Calculated properties

Pd7Fe (#225), Ni(Fe) defect, 1-in-4 replacement | HSE06 | substitutional energy: 1.04 eV
Sc2Ir6B (Fm-3m) | r2SCAN+SOC (remark: doubtful) | mean density of states in a window of roughly ±0.4 eV centred on E_F: 0.480 states/eV per atom
AuPtZrHf (#99) | HSE06 | average volume per atom: 19.1 A^3/atom
InBaTeO6 (#149) | MACE-MPA-0 (machine-learned potential) | average volume per atom: 17.3 A^3/atom